First-principles data

compound  space group  theory  remark  E_form [eV per atom]
trigonal NbHfC  P3m1  GGA-PBEsol  -  -0.60
rhombohedral CaYIr3Rh  R3m  r2SCAN+SOC  -  -0.71
NaHgInBr6  P312  rVV10  doubtful: it includes the strain energy of another functional's geometry  -1.08
inverse Heusler Mn2NiGa  F-43m  GGA-PBEsol  doubtful  -0.16